Computed values

We ran r²SCAN+rVV10 on a C atom (in CHF2; bonded to H and 2 F, and to Ru of the surface) of reacted CF2 (turned into CHF2 (with H from the slab, on Ru)) on Ru(0001), with a full layer of H in fcc hollows (coverage 0.99 per nm²) (remark: other products may be lower) and found that its r(C-H) is 1.09 Å, its shortest C–F bond length is 1.36 Å, its C-F bond length (max) is 1.40 Å, its carbon–ruthenium bond distance to the surface is 2.13 Å and its vertical position with respect to the top non-H surface atom prior to adsorption is 2.2 Å. When a surface C atom (bonded to 3 H, and to C of the adsorbate; 0.1 Å below the adsorbate-free surface's top heavy atom) beside reacted MeCHO (turned into C3H7O (with CH3 from the slab, on Si)) on α-cristobalite SiO2(101) with 2.4 OSiMe3 and 2.4 OH per nm² (coverage 0.61 per nm²) is calculated with r²SCAN+rVV10 (remark: one of several forms of this termination; other products may be lower), the r(C-H) is 1.09 Å and the C–C(adsorbate) bond length is 1.51 Å. When a C atom (bonded to H and 2 C; C-C 1.40 to 1.41 Å; one of 2 alike) of intact adsorbed ZrCp(NMe2)3 on clean (0001) face of Al<sub>2</sub>O<sub>3</sub> in the alpha phase (θ = 0.73 nm⁻²) is calculated with r²SCAN+rVV10 (remark: partly dissociated, with a bond stretched by over 18%; at best metastable, as a reacted form is lower), the r(C-H) is 1.08 Å and the vertical position with respect to the top non-H surface atom prior to adsorption is 2.7 Å.